Simulation summary

1. UWB4 (uranium tungsten boride) (space group Cmmm): GGA-PBEsol near-Fermi-level density of states (DOS, window half-width ≈ 0.4 eV) 0.806 states/eV per atom, DOS spin polarization near EF 12.53 %
2. Sc5Pd4Au (space group P4/mmm): HSE06 computed band gap 0.00 eV
3. W2MoAl3N6 (tungsten molybdenum aluminum nitride) (space group P3m1), neutral vacancy on the W sublattice (VW) (site 1 of 2), 48-atom supercell: HSE06 (remark: doubtful: the cells may differ in a second way, such as a distortion that only some of them made, so their differences needn't come from the stated change) near-Fermi-level density of states (DOS, window half-width ≈ 0.4 eV) 0.172 states/eV per atom, DOS spin polarization near EF -11.85 %, net spin magnetization integrated over the cell 1.372 μ_B, maximum local spin moment 0.421 μ_B
4. InGa4AsSb4 (11-20) (space group R3m), 4.3 Å thick: r²SCAN computed minimum direct band gap 1.617 eV
5. CoCu2Al (space group R3m), (11-20) surface, 3.9 Å film: r²SCAN computed band gap 0.00 eV
6. Mg-Ga-Al compound Mg6Ga5Al (space group Immm): r²SCAN volume 18.5 A^3/atom
7. Zr2Ti2BiSb (space group I4mm), (100) surface, 4.0 Å film: GGA-PBEsol vacuum work function 3.72 eV
8. Rh-Pt-Pd-Ga compound RhPtPd2Ga2 (space group Pmc21): r²SCAN heat of formation -0.60 eV/atom